First-principles data

Calculations on BaCaS2(11-20) surface (No. 166) (8.5 Å thick) with optB86b-vdW yield an ionization potential of 4.28 eV.
With PBE, we obtain for Fe2Si(10-10) surface (No. 164) (6.8 Å thick) a surface energy σ of 2.13 J/m^2.
Calculations on neutral V_C in COSc2 (No. 166) (28-atom supercell, elemental reference states) with PBEsol yield a formation energy of 0.81 eV.
Calculations on the (10-10) surface of CoMn (R-3m) (4.2 Å film) with PBEsol (remark: doubtful) yield a vacuum work function of 4.97 eV.
With r2SCAN, we obtain for zinc-blende GeSi(110) surface (9.8 Å slab, dangling bonds saturated with H) an ionization potential of 4.67 eV.
Calculations on a 2D slab of Te5Zr (No. 63) (1 monolayer) with r2SCAN+D3(BJ) yield a ΔH_f of -0.49 eV per atom.
Calculations on ZnZr2 (No. 139) with PBE yield an electronic DOS in a window of about ±0.2 eV centered on the Fermi energy of 1.091 states/eV per atom and an average electron speed at the Fermi level of 3.155 10⁵ m/s.
With r2SCAN, we obtain for MgZnGeSiN4 (P1) a hole effective mass (harmonic mean over directions) of 1.356 m₀ and a formation energy referenced to the P21 phases of Zn2GeSiN4 and Mg2GeSiN4 of -2.559 meV/atom.
Calculations on Mo2W (No. 69) with PW91 yield an electronic DOS in a window of about ±0.2 eV centered on the Fermi energy of 0.591 states/eV per atom.
Calculations on Lu2TaNbO8 (P2) with r2SCAN yield a hole effective mass (harmonic mean over directions) of 1.775 m₀.
With MACE-MPA-0 (machine-learned potential), we obtain for Ge_B in AlBSb2 (No. 160) (1-in-7 replacement) a substitution energy of -1.11 eV.
Calculations on neutral V_Mo (site 1 of 2) in MoN (No. 194) (Mo-rich environment, 32 atoms per supercell) with PBE yield a formation energy of 1.02 eV.